Computed values

| formula | symmetry | system | functional | result |
|---|---|---|---|---|
| N2S4O2 | P-1 | - | r2SCAN+rVV10 | density 2.16 g/cm³; energy above competing phases 298 meV/atom; cohesive energy 3.56 eV/atom |
| Sr5Co16Si8 | Cmmm | - | r2SCAN meta-GGA | net magnetic moment 0.6 μB per atom |
| Sc4Mg3Si2 | P2/m | - | a learned potential, on a structure that the potential relaxed and DFT didn't | volume by a learned potential, on a structure that it relaxed and DFT didn't 20.92 Å³ per atom; formation energy by a learned potential, on a structure that it relaxed and DFT didn't -0.334 eV per atom; energy above rivals by a learned potential, on a structure that it relaxed and DFT didn't 140 meV per atom |
| Cs2NaGdH2F4 | P-3m1 | - | HSE06 hybrid DFT | calculated band gap 3.9 eV |
| NdRuO3 perovskite | - | neutral V_O center, O-rich conditions | r2SCAN meta-GGA | formation energy 4.4 eV |
| RhAsSe | R-3 | - | HSE06 hybrid DFT | calculated band gap 0.7 eV |
| Mg17OsS18 | P4/mmm | - | HSE06 hybrid DFT | calculated band gap 1.1 eV |
| NaY2Al7C7 | P63/mmc | - | r2SCAN meta-GGA | volume 13 Å³ per atom |
| NaBiS2 | C2/c | - | r2SCAN+rVV10 | volume 23 Å³ per atom |
| Si2O4Se | R-3m | - | r2SCAN meta-GGA | net magnetic moment 0.0 μB per atom |
| SbSiAs4Te3 | P-3 | - | DD-r2SCANH with spin-orbit coupling | excess of the least direct gap over the band gap by DD-r2SCANH 0.11 eV |
| Hf3TaNi4AlSn3 | P-42m | neutral V_Ni center | r2SCAN meta-GGA | change of the net moment by a vacancy 0.00 μB |